At the HSEsol level, a (110)-oriented surface of scandium aluminum nitride (ScAlN₂) [P4/mmm] (4.3 Å film) shows a computed bandgap energy of 2.10 eV.

According to PBEsol, a Mn-for-Cd substitution in zinc-blende CdSe (25% Mn) has a lattice parameter along the a axis of 6.011 Å, an average bond length at the dopant site (4 nearest neighbors) of 2.503 Å and a volume change per atom of -4.053 %.

At the r2SCAN level, sodium lanthanum tin oxide (NaLaSn₂O₆) [I4̄2m] (remark: doubtful) shows a nearest-neighbor distance averaged over all atoms of 2.143 Å, a lattice parameter along the a axis of 5.612 Å and a length of lattice vector c of 8.184 Å.

According to LDA, Ca₂Y₂CAs₂ [P6̄m2] (remark: doubtful) has a density of states N(E) averaged over approximately EF ± 0.2 eV of 0.108 states/eV per atom.